Computed values

At the SevenNet-0 (machine-learned potential) level, the (10-10) surface of Hf2Mn3Ge (P63/mmc) (8.5 Å film) shows a surface energy of 2.06 J/m^2.
According to AM05, Sr3ZrFe2O9 (strontium zirconium iron oxide) (No. 164) has a near-Fermi-level density of states (DOS, window half-width ≈ 0.4 eV) of 0.288 states/eV per atom, a spin polarisation near the Fermi level of -18.73 % and a largest local magnetic moment (spin contribution) of 2.681 μ_B.
At the HSE12 level, the (11-20) face of dipotassium ditelluride (No. 194) (d_slab = 11.1 Å) shows a calculated band gap of 1.89 eV.
According to PBEsol, the (11-20) face of PtPd2Au intermetallic (No. 12) (d_slab = 5.6 Å) has a vacuum work function of 5.26 eV.
According to r2SCAN, Ca2CdBi2 intermetallic (No. 36) has a calculated band gap of 0.43 eV.
At the PBEsol level, the (100) face of PtCuAl4 intermetallic (No. 12) (d_slab = 6.7 Å) shows a surface energy of 1.40 J/m^2.
According to r2SCAN, neutral antisite Mo on the Ni sublattice (Mo_Ni) (site 3 of 3) in MoNi7 intermetallic (No. 187) (24-atom supercell, Mo-rich conditions) has a formation enthalpy of 0.40 eV.
At the PET-MAD-S 1.6 (machine-learned potential) level, a neutral Zr vacancy defect (v_Zr) (site 1 of 2) in Hf4Zr3N8 (hafnium zirconium nitride) (No. 12) (pure-element reservoirs, 30-atom supercell) shows a formation enthalpy of 3.69 eV.
According to HSE06, the (110) surface of RhPt2Zn3 (P4/mmm) (10.7 Å film) (remark: doubtful: it includes the strain energy of another functional's geometry) has a surface energy of 1.62 J/m^2.
According to r2SCAN, a Ga dopant on an Al site (Ga_Al) (13-fold site) in Co3CuAl4 intermetallic (No. 123) (1 out of 16) has a substitution energy E_sub of 0.64 eV.
At the PBEsol level, CaIn2S4 (I422) shows a hole effective mass m_h* harmonically averaged over directions of 0.714 m0.
According to r2SCAN, the (10-11) face of hexagonal titanium diboride (d_slab = 6.1 Å) has a surface energy of 3.23 J/m^2.
According to LDA, the (110) surface of Ru4FeGa5 (P4/mmm) (8.4 Å film) has a vacuum work function of 4.83 eV.
According to PBEsol, the (010) surface of Ce4N2Se3 (C2/c) (9.9 Å film) has an average nearest-neighbor distance ⟨d_NN⟩ of 2.427 Å, a slab thickness d between the centres of the outermost atoms of 8.256 Å and a shortest interatomic distance of 2.100 Å.
According to PBEsol, NiAs-type IrSn (No. 194) has a near-Fermi-level density of states (DOS, window half-width ≈ 0.4 eV) of 0.449 states/eV per atom.
According to HSE06, the (010) face of Hg1 I2 Pb2 S2 (No. 12) (d_slab = 8.9 Å) has a surface energy of 0.15 J/m^2.